Calculated properties

formula; space group; system; theory; mean isomer shift δ with respect to metallic ruthenium [mm/s]
Ca2LaRuO6; P-1, triclinic; 99Ru Mössbauer spectroscopy; r2SCAN; 0.07
ZrRu4Ga3; R-3m, rhombohedral; 99Ru Mössbauer spectroscopy; r2SCAN; -0.52
Hf4VRu5; P4/mmm, tetragonal; 99Ru Mössbauer spectroscopy; r2SCAN; -0.08
Nb2Ru5AlSi2; P4/mbm, tetragonal; 99Ru Mössbauer spectroscopy; r2SCAN; -0.30
CrRu4Al3; P4/mmm, tetragonal; 99Ru Mössbauer spectroscopy; r2SCAN; -0.28
Y2Ru5AlSi2; P4/mbm, tetragonal; 99Ru Mössbauer spectroscopy; r2SCAN; -0.39
Mn3Ru4Al; Pmmm; 99Ru Mössbauer spectrum; r2SCAN; -0.18
Hf4Ru7Si6; Im-3m, cubic; 99Ru Mössbauer spectroscopy; r2SCAN; -0.18
CaNb2Ru3; P4/mmm, tetragonal; 99Ru Mössbauer spectroscopy; r2SCAN; -0.03
Hf2Ru3Sb2; R3m, rhombohedral; 99Ru Mössbauer spectroscopy; r2SCAN; -0.51
FeRu3Ir4; C2/m, monoclinic; 99Ru Mössbauer spectroscopy; r2SCAN; -0.11
Ti2Ru3Ge; Cmmm, orthorhombic; 99Ru Mössbauer spectroscopy; r2SCAN; -0.25
Zr2Ru5GeSi2; P4/mbm, tetragonal; 99Ru Mössbauer spectroscopy; r2SCAN; -0.40
Sc5Ru4Sn; P4/mmm, tetragonal; 99Ru Mössbauer spectroscopy; r2SCAN; -0.12
LiRu3O8; P21/c; 99Ru Mössbauer spectrum; r2SCAN; 0.04
CaRu2; Cmcm, orthorhombic; 99Ru Mössbauer spectroscopy; r2SCAN; 0.16
Ru12Zn2P7; P-6; 99Ru Mössbauer spectrum; r2SCAN; -0.51
Ta2Ru5GaB2; P4/mbm, tetragonal; 99Ru Mössbauer spectroscopy; r2SCAN; -0.23
Ru4PtGa5; P4/mmm, tetragonal; 99Ru Mössbauer spectroscopy; r2SCAN; -0.60
Sc2ZrRu5B2; P4/mbm; 99Ru Mössbauer spectrum; r2SCAN; -0.17
Sc2FeRu5Si2; P4/mbm, tetragonal; 99Ru Mössbauer spectroscopy; r2SCAN; -0.28
Ti4Ru3Ga; P4/mmm, tetragonal; 99Ru Mössbauer spectroscopy; r2SCAN; 0.04
Y3Ru4Al12; P63/mmc, hexagonal; 99Ru Mössbauer spectroscopy; r2SCAN; -0.25
Ru5GeSi4; P4/mmm, tetragonal; 99Ru Mössbauer spectroscopy; r2SCAN; -0.49
Ti5VRu6; Immm; 99Ru Mössbauer spectrum; r2SCAN; 0.04
Ru4Al3Si; R-3m; 99Ru Mössbauer spectrum; r2SCAN; -0.40
NiRu4Al5; P4/mmm, tetragonal; 99Ru Mössbauer spectroscopy; r2SCAN; -0.38
Ru3PdGa4; Pmmm, orthorhombic; 99Ru Mössbauer spectroscopy; r2SCAN; -0.64
Sc2Ru5GeSi2; P4/mbm, tetragonal; 99Ru Mössbauer spectroscopy; r2SCAN; -0.41
Ti4NbRu3; Pmmm, orthorhombic; 99Ru Mössbauer spectroscopy; r2SCAN; 0.04
Zr2MoRu5B2; P4/mbm; 99Ru Mössbauer spectrum; r2SCAN; -0.10
Y5Ru2Te2; Cmcm, orthorhombic; 99Ru Mössbauer spectroscopy; r²SCAN+rVV10; 0.17